Simulation summary

[HISS] Si dangling bond (backed by two Ge and one Si) with added CH3 near the interface of HfO2/SiO2 on Si0.75Ge0.25(001) strained to Si, 0.6 Å into the Si0.75Ge0.25 from interface 4, lower (001) face of Si0.75Ge0.25 against SiO2 (remark: one site in one model; the site was built around H, so may be tight; a lower structure may be missing; not checked against measurements): binding energy (positive if bound) relative to a free CH3 radical (charge 0 before and after) = 2.12 eV, binding energy (positive if bound) relative to a free CH3 radical (Fermi level at the VBM of Si0.75Ge0.25) = 2.12 eV, binding energy (positive if bound) relative to a free CH3 radical (Fermi level at mid-gap of Si0.75Ge0.25) = 2.12 eV, binding energy (positive if bound) relative to a free CH3 radical (Fermi level at the CBM of Si0.75Ge0.25) = 1.76 eV
[HISS] SiO2 layer on Si(001), Si dangling bond (backed by three Si, a model of the Pb1 centre) with added CH3 near the interface, 0.7 Å from interface 2 on the Si side (remark: one site in one model; the site was built around H, so may be tight; a lower structure may be missing; not checked against measurements): binding energy (positive if bound) relative to a free CH3 radical (charge 0 before and after) = 2.90 eV, binding energy (positive if bound) relative to a free CH3 radical (Fermi level at the VBM of Si) = 2.90 eV, binding energy (positive if bound) relative to a free CH3 radical (Fermi level at mid-gap of Si) = 2.90 eV, binding energy (positive if bound) relative to a free CH3 radical (Fermi level at the CBM of Si) = 2.78 eV